compound	symmetry	system	functional	remark	result
KAu3S2	R-3m, rhombohedral	-	vdW-DF-C09	-	volume 21.5 A^3/atom
Hg3PbS2Se2	Cmm2, orthorhombic	-	HSE06	doubtful: it relaxed to a cell whose proportions differ from the given one's by over 8%	calculated lowest direct bandgap 1.689 eV
Ca2AuO2Cl	R-3m, rhombohedral	-	PBEsol	-	static dielectric constant κ 9.1
La2CoGa8	P4/mmm, tetragonal	+2% uniaxial deformation along [100], cell otherwise fixed	LDA	-	density of electronic states g(E) within roughly 0.4 eV on either side of the Fermi level 0.444 states/eV per atom
Pt4GeS4Se	R3m, rhombohedral	-	r2SCAN	-	volumetric mass density 10.55 g/cm³; average nearest-neighbour interatomic distance 2.533 Å; a 3.643 Å; lattice constant c 43.55 Å; average distance from the Pt site to its 6 nearest neighbors 2.530 Å
Hf4ZrTi3O4	Cm	-	r2SCAN	-	shortest O–X distance (X in the first shell) 2.161 Å; largest O–ligand distance in the first coordination shell 2.327 Å
ZrCu4Zn	F-43m, cubic	-	HSE12	-	calculated electronic band gap 0.00 eV
NiOF3	C2/m, monoclinic	-	r2SCAN	doubtful: it includes the strain energy of another functional's geometry	formation energy from the elements -1.42 eV per atom